AlAu2Hf3 [Fd-3m, #227], point defect Cd_{Au}, 1-in-8 replacement by mBEEF (remark: doubtful: it includes the strain energy of another functional's geometry) -> substitution energy E_sub 1.61 eV
NaYP2S6 [P-1], neutral P vacancy (site 1 of 2), 40-atom cell by r²SCAN+D3(BJ)-ATM -> net spin magnetic moment per cell 1 μ_B, maximum site-projected spin moment 0.220 μ_B
YMoO3 [Pnma], (001) surface, 10.4 Å film by HISS (remark: not the ground state; doubtful: it includes the strain energy of another functional's geometry) -> surface formation energy 1.71 J/m²
Sn2Zn [Fm-3m, #225], neutral point defect Sn_{i}, 24-atom supercell, Sn-rich conditions by PET-OMat-S (machine-learned potential) -> formation enthalpy 1.57 eV
HfZr3O8 [Pmm2, #25], neutral point defect Hf_{i}, 24-atom simulation cell, with respect to the elemental phases by LDA (remark: doubtful: it includes the strain energy of another functional's geometry) -> formation enthalpy 2.00 eV
Ge3C [R-3m, #166] by PBEsol -> elastic stiffness c33 223.0 GPa, elastic stiffness c44 52.44 GPa, Voigt-Reuss-Hill Poisson ratio ν_VRH 0.256, Vickers hardness H_V from an empirical formula 8.161 GPa, isotropic aggregate V_P 5.445 km s⁻¹, polycrystalline shear wave velocity 3.119 km s⁻¹
Ir3Cu [C2/m], neutral Cu-on-Ir antisite (next to 4 Cu and 8 Ir), 36-atom cell by r²SCAN -> average outward displacement of the defect's nearest neighbors -0.004 Å, largest displacement magnitude among host-lattice atoms 0.025 Å
CoHf2Ge2(100) [P4/mbm, #127], film 12.4 angstroms in thickness by HSEsol (remark: doubtful: it includes the strain energy of another functional's geometry) -> surface formation energy 2.03 J/m²